Simulation summary

Compound & System & Method & Remark & Free-surface segregation energy from its most stable form, off the lattice sites beside an empty Co site, in bulk CoSi2 (negative if bound) (solute on the CoSi2 fracture surface) [eV] \\
\hline
Ti substituting for Co at the coincidence interface of Si-terminated CoSi2(111) with N-terminated WC-type TaN(0001) & one solute atom per 0.86 nm², matched at 7:12 surface cells, rotated by 10.9°, TaN strained by -2.2% and -2.2% & r2SCAN & not checked against measurements; an idealized interface, with no sites tried inside the TaN; a lower structure may exist; the clean interface may be only metastable; the conductor would break within itself first; the fracture surfaces are metastable & -0.39 \\